Simulation summary

Within DFT (r2SCAN), Pu2RuPb (P4/mmm) is found to have a states at the Fermi level of 0.98 per eV per atom.

LaMnSb3 (Pbcm) was studied in r²SCAN+rVV10, where its mean Bader charge (La) equals 1.49 e, its mean Bader charge (Mn) equals 0.57 e and its mean Bader charge (Sb) equals -0.69 e.

Within r²SCAN+rVV10, RbTcO2F4 (P-421m) is found to have an electrons per atom (filled shells, Rb 4p) of 6.0, a band centre from the valence band top (filled shells, Rb 4p) of -6.73 eV, an electrons per atom (filled shells, Tc 4d) of 4.0, a band centre from the valence band top (filled shells, Tc 4d) of -4.47 eV, an electrons per atom (filled shells, O 2p) of 4.4 and a band centre from the valence band top (filled shells, O 2p) of -1.97 eV.

SrLa14Mg (P4/mmm) was studied in DFT (r2SCAN), where its plasma frequency equals 2.25 eV, its rms Fermi velocity equals 2.31 ×10⁵ m/s, its resistivity times mean free path equals 24.6 ×10⁻¹⁶ Ω m², its lowest plasma frequency equals 2.16 eV, its highest plasma frequency equals 2.41 eV and its resistivity times mean free path along best axis equals 21.6 ×10⁻¹⁶ Ω m².

Within DFT (r2SCAN), Y2Pt3AgSi4 (P-4m2) is found to have a formation energy of -0.99 eV/atom.

Within DFT (r2SCAN), Mg2Zn2As3 (C2/m) is found to have an electron density of states mass of 0.30 m_e, an effective density of conduction states at 300 K of 4e+18 per cm³, a distance to the next conduction band of 0.81 eV, a hole mass of 0.47 m_e, a hole density of states mass of 1.4 m_e and an effective density of valence states at 300 K of 4.3e+19 per cm³.

Within DFT (r2SCAN), LiMgF3 (R3c) is found to have a formation energy of -3.56 eV/atom.

Within r²SCAN+U, RbMnP3O9 (Pnma) is found to have an electron mass (along b) of 0.53 m_e, an electron mass (along c) of 0.54 m_e and an electron mass (along a) of 0.57 m_e.

Ni(BrO4)2·6H2O (P-3) was studied in r²SCAN+rVV10, where its electrons per atom (filled shells, O 2p) equals 4.9 and its band centre from the valence band top (filled shells, O 2p) equals -3.83 eV.

C7H13NO2 (P-1) was studied in hybrid DFT (HSE06), where its calculated band gap equals 6.66 eV.

Within DFT (r2SCAN), RuPtGaAl (Pmmm) is found to have a plasma frequency of 4.67 eV, a rms Fermi velocity of 8.09 ×10⁵ m/s, a resistivity times mean free path of 19.6 ×10⁻¹⁶ Ω m², a lowest plasma frequency of 4.36 eV, a highest plasma frequency of 5.03 eV and a resistivity times mean free path along best axis of 17.8 ×10⁻¹⁶ Ω m².

LaMgPdGa2 (Imm2) was studied in DFT (r2SCAN), where its interband ε2 (3 eV) equals 13 and its interband ε2 (5 eV) equals 6.4.